Compound & Symmetry & Case & Functional & Remark & Result \\
\hline
Ga6P2AsSb3 & P1 & neutral Ga vacancy (site 6 of 6), 24-atom cell, from the pure elements & WC & doubtful: it includes the strain energy of another functional's geometry & formation enthalpy 1.99 eV \\
Sn$_{2}$Ge$_{3}$C & Cm & gallium replacing germanium (next to 1 Ge and 3 Sn), 1 in 18 & BEEF-vdW & - & density of states within about 0.4 eV of the Fermi energy 0.101 states/eV per atom \\
Ti$_{3}$VRu$_{2}$Si$_{4}$ & Amm2 & - & r²SCAN & - & calculated density 5.892 g/cm3; average nearest-neighbour interatomic distance 2.440 Å; lattice parameter a 3.830 Å; lattice parameter b 8.739 Å; cell parameter along the c axis 8.573 Å; mean Ti–neighbor distance (15 nearest neighbors) 2.907 Å \\
Zr$_{2}$Ta$_{2}$WC$_{5}$ & C2/m & hafnium replacing zirconium, 1 in 6 & r²SCAN & - & density of states within about 0.4 eV of the Fermi energy 0.261 states/eV per atom \\